DFT results

We ran GGA-PBEsol on an ultrathin sheet of Fe2 P1 Sb1 Se6 (using the Mn$_{2}$SbPSe$_{6}$ cell parameters) and found that its mean distance to the nearest neighbour is 2.346 Å, its height between the outermost atoms is 3.237 Å and its mean distance from the Fe site to its 6 nearest neighbours is 2.416 Å. When Co4 Nb1 W1 in P-6m2, No. 187 (strained +2.4% in shear between [0001] and [1-100]) is calculated with r²SCAN, the mean distance to the nearest neighbour is 2.446 Å, the shortest distance from W to its first shell of neighbours is 2.665 Å and the longest distance from W to its first shell of neighbours is 2.903 Å. When an ultrathin sheet of Cl2 Hf4 P2 Se3 Te1 is calculated with GGA-PBEsol, the mean distance to the nearest neighbour is 2.574 Å, the height between the outermost atoms is 3.279 Å, the lattice constant a is 7.370 Å, the lattice constant b is 12.85 Å and the mean distance from the Te site to its 3 nearest neighbours is 2.896 Å. When ordered Sn$_{0.25}$Si$_{0.75}$O$_{2}$ in C2/m, No. 12 (using the GeSi$_{3}$O$_{8}$ cell parameters) is calculated with GGA-PBE, the mean distance to the nearest neighbour is 1.776 Å and the mean distance from the Sn site to its 6 nearest neighbours is 1.985 Å. We ran GGA-PBEsol on an ultrathin sheet of ordered AlTe$_{0.5}$Se$_{0.5}$ (in-plane strain: -1%, biaxial) and found that its mean distance to the nearest neighbour is 2.509 Å, its height between the outermost atoms is 5.318 Å, its shortest distance from Al to its first shell of neighbours is 2.435 Å and its longest distance from Al to its first shell of neighbours is 2.672 Å. We ran GGA-PBEsol on an ultrathin sheet of Cr1 I6 V1 and found that its mean distance to the nearest neighbour is 2.694 Å, its height between the outermost atoms is 3.106 Å, its lattice constant a is 6.844 Å and its mean distance from the I site to its 2 nearest neighbours is 2.703 Å. When S2 Ta3 in Aem2, No. 39 (+3% biaxial (100) strain at constant perpendicular cell length) is calculated with GGA-PBE, the mean distance to the nearest neighbour is 2.518 Å, the shortest distance from S to its first shell of neighbours is 2.458 Å and the longest distance from S to its first shell of neighbours is 2.579 Å. We ran r²SCAN on TiHfNbN3 in P3m1 (on the lattice of TiTaNbN3) and found that its mean distance to the nearest neighbour is 2.154 Å and its mean distance from the Hf site to its 6 nearest neighbours is 2.191 Å.